Computed values

h-BN (P63/mmc), substitutional tin on the boron site / HSE06 / distance between Sn and its nearest neighbor N in the +1 charge state: 1.91 Å / tin displacement from the lattice site in the +1 charge state: 1.16 Å / distance between Sn and its nearest neighbor N in the 0 charge state: 1.96 Å / tin displacement from the lattice site in the 0 charge state: 0.98 Å / distance between Sn and its nearest neighbor N in the -1 charge state: 2.05 Å / tin displacement from the lattice site in the -1 charge state: 0.85 Å